Relaxed structures from a DFT study of CH3 adsorbed on Ru(0001) precovered with 5.9 CH3 per nm²

They can include metastable forms and reference structures, such as a clean host or a free molecule. Learned potentials proposed many of the starting structures, and made any amorphous part.

A slab (C7H21Ru64), relaxed in rev-vdW-DF2 with the first 32 atoms held:
92
Lattice="10.8425 0 0 -5.4212 9.3898 0 0 0 22.5" pbc="T T F"
Ru 0 1.565 6
Ru 2.711 1.565 6
Ru 5.421 1.565 6
Ru 8.132 1.565 6
Ru -1.355 3.912 6
Ru 1.355 3.912 6
Ru 4.066 3.912 6
Ru 6.777 3.912 6
Ru -2.711 6.26 6
Ru 0 6.26 6
Ru 2.711 6.26 6
Ru 5.421 6.26 6
Ru -4.066 8.607 6
Ru -1.355 8.607 6
Ru 1.355 8.607 6
Ru 4.066 8.607 6
Ru 1.355 0.783 8.138
Ru 4.066 0.783 8.138
Ru 6.777 0.783 8.138
Ru 9.487 0.783 8.138
Ru 0 3.13 8.138
Ru 2.711 3.13 8.138
Ru 5.421 3.13 8.138
Ru 8.132 3.13 8.138
Ru -1.355 5.477 8.138
Ru 1.355 5.477 8.138
Ru 4.066 5.477 8.138
Ru 6.777 5.477 8.138
Ru -2.711 7.825 8.138
Ru 0 7.825 8.138
Ru 2.711 7.825 8.138
Ru 5.421 7.825 8.138
Ru 5.435 1.546 10.27
Ru 0.015 1.574 10.272
Ru 2.712 1.559 10.261
Ru 8.128 1.562 10.272
Ru -1.343 3.9 10.276
Ru 1.346 3.907 10.257
Ru 4.074 3.919 10.264
Ru 6.785 3.917 10.275
Ru 5.437 6.244 10.26
Ru -2.721 6.26 10.27
Ru 0.013 6.25 10.264
Ru 2.717 6.255 10.255
Ru -4.055 8.602 10.257
Ru -1.352 8.609 10.261
Ru 1.365 8.618 10.257
Ru 4.062 8.602 10.264
Ru 1.331 0.744 12.336
Ru 4.056 0.824 12.338
Ru 9.525 0.76 12.32
Ru 2.735 3.106 12.318
Ru 5.389 3.105 12.316
Ru 8.135 3.132 12.321
Ru -1.351 5.516 12.315
Ru 1.399 5.483 12.333
Ru 4.043 5.509 12.337
Ru -2.664 7.818 12.342
Ru -0.027 7.813 12.317
Ru 2.698 7.782 12.331
Ru 5.432 7.855 12.314
Ru 6.814 0.779 12.374
Ru -0.01 3.157 12.379
Ru 6.761 5.446 12.376
C 4.007 2.35 14.052
C 2.714 6.255 14.081
C -1.326 7.092 14.051
C 5.443 9.34 14.051
H 0.934 0.446 14.479
H 9.989 0.486 14.491
C 7.021 0.913 14.512
H 3.982 1.314 14.482
H 4.91 2.843 14.489
H 3.114 2.876 14.481
C -0.243 3.278 14.514
C 6.75 5.223 14.516
H 1.827 5.725 14.511
H 3.616 5.757 14.517
H -1.355 6.065 14.489
H 2.694 7.289 14.51
H -2.213 7.634 14.478
H -0.426 7.602 14.485
H 5.435 8.304 14.481
H 7.239 1.942 14.849
H -1.244 2.952 14.849
H 7.814 0.256 14.902
H -0.072 4.293 14.905
H 7.543 4.536 14.861
H 5.79 4.85 14.904
H 6.067 0.6 14.966
H 0.504 2.608 14.971
H 6.936 6.212 14.964

A slab (C7H21Ru64), relaxed in rev-vdW-DF2 with the first 32 atoms held:
92
Lattice="10.8425 0 0 -5.4212 9.3898 0 0 0 22.5" pbc="T T F"
Ru 0 1.565 6
Ru 2.711 1.565 6
Ru 5.421 1.565 6
Ru 8.132 1.565 6
Ru -1.355 3.912 6
Ru 1.355 3.912 6
Ru 4.066 3.912 6
Ru 6.777 3.912 6
Ru -2.711 6.26 6
Ru 0 6.26 6
Ru 2.711 6.26 6
Ru 5.421 6.26 6
Ru -4.066 8.607 6
Ru -1.355 8.607 6
Ru 1.355 8.607 6
Ru 4.066 8.607 6
Ru 1.355 0.783 8.138
Ru 4.066 0.783 8.138
Ru 6.777 0.783 8.138
Ru 9.487 0.783 8.138
Ru 0 3.13 8.138
Ru 2.711 3.13 8.138
Ru 5.421 3.13 8.138
Ru 8.132 3.13 8.138
Ru -1.355 5.477 8.138
Ru 1.355 5.477 8.138
Ru 4.066 5.477 8.138
Ru 6.777 5.477 8.138
Ru -2.711 7.825 8.138
Ru 0 7.825 8.138
Ru 2.711 7.825 8.138
Ru 5.421 7.825 8.138
Ru 5.426 1.545 10.274
Ru 0.008 1.576 10.265
Ru 2.717 1.559 10.261
Ru 8.133 1.574 10.264
Ru -1.349 3.899 10.261
Ru 1.343 3.905 10.264
Ru 4.067 3.918 10.262
Ru 6.795 3.916 10.271
Ru 5.439 6.245 10.261
Ru -2.72 6.254 10.27
Ru 0.012 6.253 10.266
Ru 2.715 6.261 10.253
Ru -4.051 8.6 10.254
Ru -1.352 8.606 10.267
Ru 1.36 8.611 10.268
Ru 4.061 8.602 10.266
Ru 1.332 0.746 12.325
Ru 4.059 0.825 12.347
Ru 6.81 0.795 12.35
Ru 9.538 0.757 12.319
Ru 2.73 3.105 12.318
Ru 5.384 3.125 12.296
Ru -1.359 5.498 12.314
Ru 1.402 5.485 12.332
Ru 4.036 5.513 12.329
Ru -2.664 7.81 12.343
Ru -0.033 7.807 12.33
Ru 2.7 7.794 12.34
Ru 5.434 7.85 12.306
Ru 8.101 3.062 12.369
Ru 0.007 3.159 12.387
Ru 6.751 5.469 12.383
C -1.332 7.051 14.048
C -5.4 9.352 14.05
C 3.986 2.342 14.067
C 2.754 6.287 14.078
C 7.503 2.068 14.229
H 6.91 1.085 14.318
H 0.942 0.455 14.465
H 9.999 0.485 14.519
H 4 1.3 14.491
H 3.073 2.829 14.494
H 4.855 2.872 14.513
C 0.087 3.366 14.534
C 6.631 5.464 14.532
H 1.872 5.787 14.539
H 3.659 5.801 14.519
H -1.341 6.008 14.458
H 2.751 7.341 14.473
H -2.219 7.567 14.499
H -0.43 7.558 14.486
H 5.443 8.312 14.468
H 8.419 1.856 14.799
H 6.892 2.784 14.797
H 0.82 2.656 14.949
H 0.372 4.374 14.871
H 5.747 4.923 14.908
H 7.529 4.964 14.927
H 6.596 6.487 14.936
H -0.9 3.145 14.962

A slab (C7H21Ru64), relaxed in rev-vdW-DF2 with the first 32 atoms held:
92
Lattice="10.8425 0 0 -5.4212 9.3898 0 0 0 22.5" pbc="T T F"
Ru 0 1.565 6
Ru 2.711 1.565 6
Ru 5.421 1.565 6
Ru 8.132 1.565 6
Ru -1.355 3.912 6
Ru 1.355 3.912 6
Ru 4.066 3.912 6
Ru 6.777 3.912 6
Ru -2.711 6.26 6
Ru 0 6.26 6
Ru 2.711 6.26 6
Ru 5.421 6.26 6
Ru -4.066 8.607 6
Ru -1.355 8.607 6
Ru 1.355 8.607 6
Ru 4.066 8.607 6
Ru 1.355 0.783 8.138
Ru 4.066 0.783 8.138
Ru 6.777 0.783 8.138
Ru 9.487 0.783 8.138
Ru 0 3.13 8.138
Ru 2.711 3.13 8.138
Ru 5.421 3.13 8.138
Ru 8.132 3.13 8.138
Ru -1.355 5.477 8.138
Ru 1.355 5.477 8.138
Ru 4.066 5.477 8.138
Ru 6.777 5.477 8.138
Ru -2.711 7.825 8.138
Ru 0 7.825 8.138
Ru 2.711 7.825 8.138
Ru 5.421 7.825 8.138
Ru 0.021 1.559 10.26
Ru 2.711 1.556 10.275
Ru 5.422 1.57 10.272
Ru 8.134 1.571 10.264
Ru -1.348 3.909 10.255
Ru 1.353 3.903 10.264
Ru 4.09 3.91 10.271
Ru 6.772 3.899 10.257
Ru -2.696 6.254 10.264
Ru 0 6.271 10.257
Ru 2.717 6.261 10.261
Ru 5.421 6.256 10.261
Ru -4.071 8.617 10.27
Ru -1.338 8.603 10.276
Ru 1.355 8.591 10.272
Ru 4.076 8.6 10.258
Ru 4.066 0.779 12.321
Ru 6.815 0.761 12.32
Ru 9.467 0.758 12.314
Ru -0.039 3.134 12.337
Ru 2.716 3.17 12.316
Ru 8.163 3.162 12.331
Ru -1.338 5.437 12.333
Ru 1.388 5.468 12.318
Ru 4.025 5.465 12.338
Ru 6.773 5.507 12.317
Ru -2.741 7.802 12.315
Ru 5.45 7.788 12.341
Ru 2.732 7.865 12.336
Ru 1.375 0.812 12.376
Ru 5.442 3.099 12.374
Ru -0.029 7.82 12.379
C 8.187 0.006 14.051
C -1.351 3.913 14.081
C 2.679 4.743 14.051
C 6.749 6.992 14.051
H 7.286 0.497 14.491
H 9.081 0.531 14.48
C 1.568 0.932 14.515
C 5.431 2.852 14.512
H -0.468 3.381 14.518
H 8.586 3.413 14.51
H 2.704 3.716 14.489
H -1.335 4.946 14.511
H 1.777 5.255 14.481
H 3.564 5.284 14.481
H 6.756 5.957 14.485
H -3.219 7.53 14.489
H 5.836 7.49 14.477
C -0.251 7.962 14.514
H 2.792 8.358 14.479
H -0.472 8.992 14.847
H 2.562 0.595 14.86
H 1.405 1.949 14.904
H 4.646 2.153 14.85
H 6.395 2.49 14.901
H -1.043 7.305 14.906
H 0.81 0.271 14.965
H 5.229 3.836 14.967
H 0.703 7.655 14.972

A slab (C7H21Ru64), relaxed in rev-vdW-DF2 with the first 32 atoms held:
92
Lattice="10.8425 0 0 -5.4212 9.3898 0 0 0 22.5" pbc="T T F"
Ru 0 1.565 6
Ru 2.711 1.565 6
Ru 5.421 1.565 6
Ru 8.132 1.565 6
Ru -1.355 3.912 6
Ru 1.355 3.912 6
Ru 4.066 3.912 6
Ru 6.777 3.912 6
Ru -2.711 6.26 6
Ru 0 6.26 6
Ru 2.711 6.26 6
Ru 5.421 6.26 6
Ru -4.066 8.607 6
Ru -1.355 8.607 6
Ru 1.355 8.607 6
Ru 4.066 8.607 6
Ru 1.355 0.783 8.138
Ru 4.066 0.783 8.138
Ru 6.777 0.783 8.138
Ru 9.487 0.783 8.138
Ru 0 3.13 8.138
Ru 2.711 3.13 8.138
Ru 5.421 3.13 8.138
Ru 8.132 3.13 8.138
Ru -1.355 5.477 8.138
Ru 1.355 5.477 8.138
Ru 4.066 5.477 8.138
Ru 6.777 5.477 8.138
Ru -2.711 7.825 8.138
Ru 0 7.825 8.138
Ru 2.711 7.825 8.138
Ru 5.421 7.825 8.138
Ru 0.002 1.56 10.257
Ru 2.71 1.559 10.267
Ru 5.438 1.576 10.274
Ru 8.136 1.552 10.255
Ru -1.342 3.906 10.262
Ru 1.36 3.92 10.284
Ru 4.082 3.902 10.264
Ru 6.776 3.902 10.255
Ru 0.016 6.25 10.262
Ru -2.709 6.269 10.268
Ru 2.7 6.253 10.268
Ru 5.431 6.256 10.25
Ru -4.045 8.603 10.264
Ru -1.359 8.591 10.264
Ru 1.359 8.605 10.256
Ru 4.063 8.619 10.27
Ru 4.103 0.735 12.306
Ru 1.32 0.791 12.335
Ru 6.752 0.76 12.342
Ru 9.507 0.812 12.346
Ru 0.009 3.092 12.339
Ru 2.754 3.144 12.338
Ru 8.116 3.156 12.323
Ru 6.804 5.436 12.331
Ru -1.385 5.453 12.315
Ru 4.076 5.529 12.309
Ru 0.009 7.848 12.317
Ru 2.746 7.814 12.33
Ru 5.397 7.808 12.306
Ru 5.354 3.142 12.379
Ru 1.327 5.466 12.389
Ru -2.741 7.833 12.384
C 8.105 4.646 14.043
C 0.051 9.338 14.043
C -0.002 1.559 14.075
C 4.073 7.114 14.053
H 3.13 3.057 14.33
C 4.267 3.18 14.258
H 3.164 7.655 14.44
H 4.557 0.412 14.476
H 6.353 0.499 14.476
H 0.879 1.027 14.513
H 9.929 1.041 14.482
H -0.003 2.581 14.526
H 8.111 3.606 14.469
H 7.203 5.145 14.482
H -1.851 5.175 14.473
C 1.198 5.416 14.541
H 4.055 6.115 14.539
H 4.949 7.662 14.481
C -2.867 7.907 14.53
H 0.091 8.304 14.47
H 4.471 4.117 14.797
H 4.64 2.343 14.867
H 0.335 4.841 14.908
H 1.115 6.438 14.942
H -3.752 7.383 14.921
H -1.97 7.416 14.942
H -2.892 8.942 14.907
H 2.108 4.958 14.957

A slab (C7H21Ru64), relaxed in rev-vdW-DF2 with the first 32 atoms held:
92
Lattice="10.8425 0 0 -5.4212 9.3898 0 0 0 22.5" pbc="T T F"
Ru 0 1.565 6
Ru 2.711 1.565 6
Ru 5.421 1.565 6
Ru 8.132 1.565 6
Ru -1.355 3.912 6
Ru 1.355 3.912 6
Ru 4.066 3.912 6
Ru 6.777 3.912 6
Ru -2.711 6.26 6
Ru 0 6.26 6
Ru 2.711 6.26 6
Ru 5.421 6.26 6
Ru -4.066 8.607 6
Ru -1.355 8.607 6
Ru 1.355 8.607 6
Ru 4.066 8.607 6
Ru 1.355 0.783 8.138
Ru 4.066 0.783 8.138
Ru 6.777 0.783 8.138
Ru 9.487 0.783 8.138
Ru 0 3.13 8.138
Ru 2.711 3.13 8.138
Ru 5.421 3.13 8.138
Ru 8.132 3.13 8.138
Ru -1.355 5.477 8.138
Ru 1.355 5.477 8.138
Ru 4.066 5.477 8.138
Ru 6.777 5.477 8.138
Ru -2.711 7.825 8.138
Ru 0 7.825 8.138
Ru 2.711 7.825 8.138
Ru 5.421 7.825 8.138
Ru 0.006 1.567 10.261
Ru 2.711 1.561 10.261
Ru 5.436 1.559 10.263
Ru 8.132 1.576 10.256
Ru -1.356 3.896 10.271
Ru 1.365 3.905 10.258
Ru 4.061 3.922 10.27
Ru 6.794 3.909 10.276
Ru -2.71 6.265 10.272
Ru 0.002 6.266 10.264
Ru 2.732 6.254 10.26
Ru 5.422 6.251 10.274
Ru -4.042 8.605 10.27
Ru -1.36 8.594 10.258
Ru 1.363 8.604 10.255
Ru 4.064 8.598 10.265
Ru 6.794 0.742 12.333
Ru 1.314 0.77 12.338
Ru 4.063 0.812 12.316
Ru 9.52 0.774 12.318
Ru 2.74 3.093 12.342
Ru 5.391 3.107 12.314
Ru 0.021 3.171 12.336
Ru -1.318 5.455 12.32
Ru 1.335 5.453 12.314
Ru 6.777 5.474 12.322
Ru 2.671 7.829 12.337
Ru 0.031 7.857 12.331
Ru 5.427 7.865 12.316
Ru 8.103 3.124 12.379
Ru 4.085 5.507 12.376
Ru -2.689 7.795 12.375
C 10.81 0.048 14.051
C 4.039 2.297 14.051
C 0.054 4.7 14.051
C 1.36 8.608 14.081
H 6.796 0.251 14.511
H 0.852 0.588 14.482
H 9.908 0.559 14.48
H 4.046 1.263 14.485
H 3.126 2.796 14.478
H 4.914 2.835 14.489
C 7.882 3.259 14.514
H 0.082 3.663 14.48
H -0.848 5.19 14.491
H 0.947 5.227 14.48
C 4.272 5.627 14.517
C -2.697 7.555 14.513
H 0.454 8.109 14.509
H 2.242 8.077 14.518
H 5.412 8.41 14.489
H 7.654 4.287 14.848
H 7.095 2.596 14.905
H 5.263 5.285 14.864
H 4.113 6.645 14.904
H -3.483 6.858 14.853
H -1.734 7.191 14.902
H 8.838 2.956 14.971
H 3.508 4.971 14.965
H -2.895 8.54 14.967
